Computed values

O vacancy with added SH near the a-Al₂O₃/a-InGaZnO₄ interface, 0.2 Å into the amorphous InGaZnO4 from interface 1 by HISS (remark: one site in one model; a lower structure may be missing; the passivant doesn't stay bonded at the defect; not checked against measurements) -> passivation reaction energy (negative if exothermic) exchanging atoms with orthorhombic S8 and H2 molecules (Fermi level at mid-gap of amorphous InGaZnO4) -1.19 eV, passivation reaction energy (negative if exothermic) from H2S, releasing 1/2 H2 (Fermi level at mid-gap of amorphous InGaZnO4) -0.70 eV